compound, system, functional, ⁶⁹Ga nuclear quadrupole coupling eQV_zz/h [MHz], net unpaired spin inside the atomic Voronoi polyhedron [electrons]
wurtzite GaN, "complex of gallium-site scandium and gallium-site manganese, charge -1, spin 5/2, about Cs symmetry, nucleus: Ga with 4 N at 1.90 to 1.97 Å, 3.18 Å from the atom with the most spin, mean of 2 alike", r2SCAN on HSE06 geometries, -11.9, 0.009